DFT results

SrSnBr6 (Fm-3m) was studied in SevenNet-0 (machine-learned potential), where its cell volume per atom equals 47.6 Å^3/atom. CuInI4 (#82) was studied in N12 (remark: doubtful: it relaxed to a cell whose proportions differ from the given one's by over 8%), where its cell volume per atom equals 45.8 Å^3/atom. Within rVV10, As4Se2S (#166) (P = 1.5 GPa) is found to have a cell volume per atom of 22.6 Å^3/atom. Mg3Ge2CN6 (#12) was studied in DFT-LDA, where its cell volume per atom equals 11.7 Å^3/atom.